cleavage of the Sn–O bond by aqueous HF₂⁻ in the Sn(OH)₃-OSn(OH)₃ cluster model of SnO₂, no further explicit waters, etchant at 1 mol/L, a path on which the metal first binds the new group
functional: PBE0-D3(BJ)/SMD//B3LYP-D4
remark: this method missed its lab check; includes the metal's uptake of water; the metal may hold too few waters; with so few waters the separated reactants lie too high, so the etchant seems too reactive; forms with a further bridge, which can be much lower, were left out
complexation free energy at 25 °C (reactant complex minus separated reactants): -15.6 kJ/mol
ΔG‡(TS1) vs. separated reactants (Sn–F formation + H transfer, 25 °C): -6.2 kJ/mol
ΔG(INT) relative to isolated reactants (bond unbroken, new metal-bound group other than H₂O, T = 25 °C): -52.8 kJ/mol
Gibbs free energy of TS2 (Sn–O bond cleavage with H transfer) relative to the separated reactants at 25 °C: 14.8 kJ/mol
Gibbs free energy of the product complex relative to the separated reactants at 25 °C: -66.4 kJ/mol

amorphous In-Ga-Zn oxide (In:Ga:Zn = 3:1:2), O atom (neighbours Ga at 1.87 Å (which has 4 O), Zn at 1.98 Å (4 O), Zn at 1.99 Å (4 O), In at 2.54 Å (4 O); 3.35 Å from the defect) at an O vacancy (charge 0; the missing O was bonded to 2 In and 1 Ga; nearest metals Ga at 1.5 Å, In at 1.8 Å, In at 2.5 Å, Ga at 3.4 Å and Zn at 3.5 Å)
functional: LAK on r²SCAN geometries
remark: such values missed their lab check; a learned potential made the glass; the sign means little, as η is near 1
¹⁷O quadrupole coupling C_Q (eQV_zz/h): -2.44 MHz
EFG asymmetry parameter η: 0.97

Ni₃Si [Pm3̄m], V_Si–H complex, H next to 3 Ni
functional: PBEsol on rescaled r²SCAN geometries
remark: not checked against measurements
interstitial H–vacancy binding energy without zero-point correction (positive = attractive): 0.33 eV
E_b(H–vacancy) for interstitial H (positive = bound, incl. r²SCAN ZPE): 0.32 eV

scandium-doped wurtzite GaN (33.3% of cation sites) with dopants only in alternate basal planes, stress-free, Ga32Sc16N48 cell, uniform polarization reversal through the layered hexagonal structure
functional: r²SCAN+rVV10
V_TS per cation: 23.42 Å3
c/a (TS): 1.301
computed E_g (at the transition state): 1.26 eV